* NH2(ads) on C6H6-precovered Mo(321) with a C6H6 areal density of 1.2 × 10^14 cm⁻², supercell area of 1.67 nm²: rev-vdW-DF2 total net Bader charge summed over the adsorbate atoms -0.52 e, work function shift upon adsorption -0.17 eV, ω_max of the adsorbate (harmonic) 3424 1/cm